GaN, ($\mathrm{F_{N}}$ + $\mathrm{Mg_{Ga}}$) complex, charge 0, spin 1/2, about C1 symmetry, nucleus: Ga with 3 N at 1.95 to 1.96 Å, with the most spin by r2SCAN on HSE06 geometries (remark: this charge is never the stable one) => ⁶⁹Ga nuclear quadrupole coupling eQV_zz/h 23.3 MHz, integrated spin magnetization in the atom's Voronoi volume 0.390 electrons